First-principles data

We ran DFT-PBEsol on the neutral V_Si defect in tetragonal Fe2ThSi2 in I4/mmm, No. 139 (25-atom host supercell) and found that its average outward displacement of the defect's nearest neighbors is -0.216 angstrom and its maximum host-atom displacement Δr_max is 0.222 angstrom.
We ran DFT-r2SCAN on the neutral V_Al defect in tetragonal Al2Ga8Zn in P4/mmm, No. 123 (33-atom host supercell) and found that its average outward displacement of the defect's nearest neighbors is -0.072 angstrom and its maximum host-atom displacement Δr_max is 0.108 angstrom.
We ran DFT-r2SCAN on the neutral V_Ru defect in cubic AuRuNb6 in Pm-3, No. 200 (32-atom host supercell) and found that its average outward displacement of the defect's nearest neighbors is 0.006 angstrom and its maximum host-atom displacement Δr_max is 0.026 angstrom.
We ran DFT-r2SCAN on the neutral Ga_P defect (next to 2 Al and 2 Ga) in monoclinic Al3Ga5P2As6 in Pm, No. 6 (32-atom host supercell) and found that its average outward displacement of the defect's nearest neighbors is 0.083 angstrom and its maximum host-atom displacement Δr_max is 0.141 angstrom.
We ran DFT-r2SCAN on the neutral V_Pd defect (site 2 of 2) in orthorhombic Sn2Cu3Pd3 in Pmm2, No. 25 (32-atom host supercell) and found that its average outward displacement of the defect's nearest neighbors is -0.022 angstrom and its maximum host-atom displacement Δr_max is 0.165 angstrom.
When the neutral V_Si defect (site 1 of 2) in monoclinic Sn2Si3C2Ge3 in C2, No. 5 (30-atom host supercell) is calculated with DFT-r2SCAN, the average outward displacement of the defect's nearest neighbors is 0.384 angstrom and the maximum host-atom displacement Δr_max is 1.408 angstrom.
When the neutral V_Ru defect in tetragonal AlRu2Ta3 in P4/mmm, No. 123 (24-atom host supercell) is calculated with DFT-r2SCAN, the average outward displacement of the defect's nearest neighbors is -0.021 angstrom and the maximum host-atom displacement Δr_max is 0.109 angstrom.
When a neutral In vacancy (site 4 of 6) in In6AlP3As4 in Cm (42-atom cell) is calculated with DFT-r2SCAN (remark: doubtful: the cells may differ in a second way, such as a distortion that only some of them made, so their differences needn't come from the stated change), the average outward displacement of the defect's nearest neighbors is 0.020 angstrom and the maximum host-atom displacement Δr_max is 0.282 angstrom.
When the neutral Zr_Ge defect in tetragonal Cu2Zr2GeSiSb2 in P-4m2, No. 115 (32-atom host supercell) is calculated with DFT-r2SCAN, the average outward displacement of the defect's nearest neighbors is 0.077 angstrom and the maximum host-atom displacement Δr_max is 0.108 angstrom.
When the neutral V_Cu defect (6-fold site) in rhombohedral Cu3Ag7 in R-3m, No. 166 (40-atom host supercell) is calculated with DFT-r2SCAN, the average outward displacement of the defect's nearest neighbors is -0.176 angstrom and the maximum host-atom displacement Δr_max is 0.179 angstrom.
When the neutral V_Au defect (site 7 of 7) in triclinic Au11PtSr in P-1, No. 2 (26-atom host supercell) is calculated with DFT-r2SCAN, the average outward displacement of the defect's nearest neighbors is -0.030 angstrom and the maximum host-atom displacement Δr_max is 0.194 angstrom.
When the neutral V_Mn defect in tetragonal MnCs3H5 in I4/mcm, No. 140 (36-atom host supercell) is calculated with DFT-r2SCAN, the average outward displacement of the defect's nearest neighbors is 0.409 angstrom and the maximum host-atom displacement Δr_max is 0.806 angstrom.
When the neutral v_O defect (next to 2 Ga and 2 V) in orthorhombic Ga2VO4 in Imma, No. 74 (28-atom host supercell) is calculated with DFT-r2SCAN, the average outward displacement of the defect's nearest neighbors is -0.176 angstrom and the maximum host-atom displacement Δr_max is 0.253 angstrom.
We ran DFT-r2SCAN on a neutral Cu-on-Ni antisite (site 1 of 2) in Ni2CuAl3 in P21/m (24-atom cell) and found that its average outward displacement of the defect's nearest neighbors is 0.032 angstrom and its maximum host-atom displacement Δr_max is 0.036 angstrom.
We ran DFT-r2SCAN on a neutral Al-on-Ti antisite (site 1 of 2) in Al4Ti3C6 in R-3m (52-atom cell) and found that its average outward displacement of the defect's nearest neighbors is 0.012 angstrom and its maximum host-atom displacement Δr_max is 0.018 angstrom.
We ran DFT-HSE06 on the neutral V_O defect (site 1 of 2) in monoclinic CoPb2TeO6 in C2/m, No. 12 (30-atom host supercell) and found that its average outward displacement of the defect's nearest neighbors is 0.024 angstrom and its maximum host-atom displacement Δr_max is 0.206 angstrom.